With HISS, we obtain for a Se vacancy with added F near the interface of amorphous HfO2 on monolayer WSe2 (1.6 Å into the monolayer WSe2 from interface 1) (remark: one site in one model; a metastable level in HSE06; the same calculation in HSE06 missed its lab check) a (+1/0) charge transition level above the VBM of monolayer WSe2 of 0.73 eV.